## zinc-blende GaAs (F-43m), B on Ga's site next to interstitial H, charge 0, spin 1/2, about C3v symmetry, nucleus: Ga with 4 As at 2.44 to 2.46 Å, 5.95 Å from the atom with the most spin, mean of 3 alike
r²SCAN on HSE06 geometries results
remark: the isotropic part lacks core polarization; in a test radical the isotropic part was over 25% off the all-electron value
gallium-69 contact hyperfine constant: 45.0 MHz
⁶⁹Ga anisotropic hyperfine parameter b (A∥ = a + 2b): 3.98 MHz

## wurtzite GaN (P63mc, no. 186), manganese replacing gallium neighboring scandium replacing gallium, charge +2, spin 1, about Cs symmetry, nucleus: Ga with 4 N at 1.92 to 2.04 Å, 3.18 Å from the atom with the most spin, mean of 2 alike
r²SCAN on HSE06 geometries results
remark: the isotropic part lacks core polarization; in a test radical the isotropic part was over 25% off the all-electron value
gallium-69 contact hyperfine constant: 26.3 MHz
⁶⁹Ga anisotropic hyperfine parameter b (A∥ = a + 2b): 2.29 MHz

## zinc-blende GaP (F-43m, no. 216), phosphorus-site vacancy neighboring the hydrogen interstitial, charge +1, spin 1/2, about Cs symmetry, nucleus: Ga with 1 H at 1.60 Å and 3 P at 2.35 to 2.36 Å, 3.91 Å from the atom with the most spin
PBEsol on HSE06 geometries results
remark: this charge is never the stable one; the isotropic part lacks core polarization
gallium-69 contact hyperfine constant: 450 MHz
⁶⁹Ga anisotropic hyperfine parameter b (A∥ = a + 2b): 16.1 MHz

## monoclinic Ga2O3, lithium replacing gallium, charge 0, spin 1, on the Ga site with 4 O at a mean 1.84 Å, about C1 symmetry, nucleus: Ga with 4 O at 1.82 to 1.89 Å, 3.54 Å from the atom with the most spin
PBEsol on HSE06 geometries results
remark: the isotropic part lacks core polarization
gallium-69 contact hyperfine constant: -36.0 MHz
⁶⁹Ga anisotropic hyperfine parameter b (A∥ = a + 2b): 0.72 MHz